Computed values

* Sr2Mn2OTe2F2 (I4/mmm), -1% axial strain in the [110] direction: HSE06 mean transverse strain 0.331 %
* PbSnTe2 (R3m), -2.4% axial strain in the [1-100] direction: HSE06 mean transverse strain 0.847 %
* Hf5Pt3 (P-4m2), +2% axial strain in the [001] direction: r2SCAN mean transverse strain -0.520 %
* Ta5V (P4/mmm), -3% axial strain in the [110] direction: r2SCAN mean transverse strain 1.181 %
* Sc2O2Se (P-3m1), -1% axial strain in the [0001] direction: r2SCAN mean transverse strain 0.285 %
* 2H-tungsten diselenide (P6_3/mmc), +1% axial strain in the [11-20] direction: r2SCAN+D3(BJ) mean transverse strain -0.190 %
* ordered Mg0.5Hg0.5SnP2 (I-4), -0.8% axial strain in the [001] direction: HSE06 mean transverse strain 0.289 %
* Ba2PbSnSe3S (Pm), -1% axial strain in the [001] direction: PBEsol mean transverse strain 0.327 %
* ε-dititanium nitride (P4_2/mnm), -0.75% axial strain in the [110] direction: r2SCAN mean transverse strain 0.144 %
* Fr2MoOI5 (I4mm), -3% axial strain in the [110] direction: HSE06 (remark: not the ground state) mean transverse strain 1.133 %
* Rb3K3TeS2Se3 (R3), +0.75% axial strain in the [1-100] direction: HSE06 mean transverse strain -0.232 %
* LaScIn2O6 (R-3), +0.8% axial strain in the [11-20] direction: r2SCAN mean transverse strain -0.239 %
* CdHg5Te6 (P3m1), -0.8% axial strain in the [0001] direction: r2SCAN mean transverse strain 0.248 %
* ZrTiSnS6 (P3m1), -2% uniaxial strain along [11-20]: r2SCAN+D3(BJ) mean transverse strain 0.410 %
* Co4Si (I4/m), -1.5% uniaxial strain along [001]: r2SCAN mean transverse strain 0.559 %
* wurtzite CdS (P63mc), +2% uniaxial strain along [0001]: r2SCAN mean transverse strain -0.648 %
* MgZnTe2 (P-4m2), -2.4% uniaxial strain along [001]: r2SCAN mean transverse strain 0.913 %
* bct Si (I4/mmm), -0.75% uniaxial strain along [001]: r2SCAN mean transverse strain 0.162 %
* Sn2PtS3Se3 (P3m1), -2.4% axial strain in the [0001] direction: r2SCAN+D3(BJ) mean transverse strain 0.245 %
* MgCN2 (magnesium cyanamide) (R-3m), +2% axial strain in the [0001] direction: r2SCAN mean transverse strain -0.536 %
* Al3PAs2 (P63mc), -2% uniaxial strain along [1-100]: r2SCAN mean transverse strain 0.488 %
* TiCoSi (P-62m), +2.4% uniaxial strain along [11-20]: r2SCAN mean transverse strain -0.635 %
* ilmenite zinc metastannate, +1.2% axial strain in the [0001] direction: HSE06 mean transverse strain -0.234 %
* wurtzite zinc telluride, -0.75% axial strain in the [11-20] direction: r2SCAN mean transverse strain 0.200 %